{"formula": "TiSn2O4", "sg": "P42/mbc", "case": "O 1s photoelectron line", "xc": "HSE06 hybrid DFT", "VBM-referenced binding energy (BE) [eV]": 528.45}
{"formula": "BaAu2GeTe4", "sg": "I222", "xc": "r2SCAN+SOC", "remark": "The undoped crystal's own electrons and holes change the coefficient by 10 μV/K or more up to 10¹⁹ per cm³ at 300 K, up to 10²⁰ at 600 K and up to 10²⁰ at 900 K, and the second set's often at heavier doping and lower temperature too. Those values hang on the overlap, and on giving electrons and holes the same relaxation time. r2SCAN can close a real gap. HSE06 gives these bands a gap of 0.11 eV", "intrinsic charge-carrier density (ni, 300 K) [cm^-3]": 2e+19, "intrinsic charge-carrier density (ni, 600 K) [cm^-3]": 4e+19, "intrinsic charge-carrier density (ni, 900 K) [cm^-3]": 6.3e+19}
{"formula": "sodium ozonide (NaO3)", "sg": "Imm2", "xc": "r2SCAN meta-GGA", "theoretical min. direct gap [eV]": 1.78}
{"formula": "erbium chloride (ErCl3)", "sg": "C2/m", "case": "hole carriers", "xc": "r2SCAN+SOC", "thermoelectric power at 600 K and a carrier density of 1e+18 cm⁻³ [uV/K]": 718, "thermoelectric power at 600 K and a carrier density of 1e+19 cm⁻³ [uV/K]": 520, "thermoelectric power at 600 K and a carrier density of 1e+20 cm⁻³ [uV/K]": 323, "thermoelectric power at 600 K and a carrier density of 1e+21 cm⁻³ [uV/K]": 142}